First-principles data

Formula & Space group & Case & Theory & Remark & Result \\
\hline
splitting of a free FeOCl molecule into neutral FeCl and O fragments & - & - & PBE0-D3(BJ)//ωB97X-D3(BJ) & not checked against measurements; a ground state's spin is unsure & ΔE$_{diss}$(0 K) 4.44 eV \\
[ZrF$_{2}$(OH)$_{2}$(H$_{2}$O)$_{2}$] in water & - & distorted octahedron, spin multiplicity 1 & ωB97M-V/SMD//B3LYP-D4 with no outer waters & - & Wiberg index W_Zr–F 0.62; Wiberg bond order of the Zr–hydroxide bond 0.90; Zr–O(H2O) WBI 0.28 \\
SiMe3(NEt2) adsorbed on amorphous Si3N4 with 4.3 NH2 and 4.3 NH per nm² & - & molecularly adsorbed at 0.86 per nm² & r2SCAN+rVV10 & not checked against measurements; one small patch, and a learned potential made the glass; the surface is metastable, as it has a lower form & E$_{ads}$ (negative for stable adsorption) -0.80 eV \\
isolated neutral C–Pd atom pair & - & lowest-lying state found, unrestricted orbitals & scalar-relativistic Hartree-Fock & unlike r2SCAN's & N↑ − N↓ at 0.7 Å separation 2; N↑ − N↓ at 1.1 Å separation 2; N↑ − N↓ at 1.2 Å separation 2; N↑ − N↓ at 1.3 Å separation 2; N↑ − N↓ at 1.4 Å separation 2; N↑ − N↓ at 1.5 Å separation 2 \\
YAl3N4 & Cm & Ga on Y's site, an ordered alloy & DFT (r2SCAN) & - & unpaired-electron count n$_{unp}$ at a net charge of +2 0.0; unpaired-electron count n$_{unp}$ at a net charge of +1 1; unpaired-electron count n$_{unp}$ at a net charge of 0 0.0 \\
gas-phase reaction Ti(CF3)(NMe2)3 → Ti(NMe2)3 + CF3 & - & - & r2SCAN-D4//PBE0-D3(BJ) & - & DH_298 (bond dissociation enthalpy) 299.8 kJ mol⁻¹ \\
TiF$_{2}$* → TiF* + F* on N/Ti-terminated TiN(100) & - & - & RPBE//rev-vdW-DF2 & - & activation barrier relative to the adsorbed reactant 1.32 eV \\
CH3CHCH adsorbed on Al-terminated θ-CuAl2(001) & - & - & rev-vdW-DF2 & - & minimum bond length from adsorbed-species carbon to surface aluminum 2.00 angstrom; largest C-H bond length inside the adsorbate 1.11 angstrom; largest C-C bond length inside the adsorbate 1.54 angstrom \\